{"compound": "Cd3Hg2Te5", "space_group": "I-4m2, #119", "method": "r2SCAN", "mean atomic volume [A^3/atom]": 35}
{"compound": "CuIn3P2Se2", "space_group": "P-4m2, #115", "method": "r2SCAN", "mean atomic volume [A^3/atom]": 25}